With r²SCANh, we obtain for titanium dioxide (TiO2) in C2/m a calculated energy band gap of 4.24 eV. When TiO2 (anatase, I41/amd) is measured, the band gap is 3.25 eV.
With r²SCAN+U, we obtain for Li2MgTi3O8 in R-3m (element: Li) a largest strain induced by full lithium uptake of 0.7 %, a mean potential for lithium intercalation of 1.48 V and a Li insertion capacity of 166 mAh/g.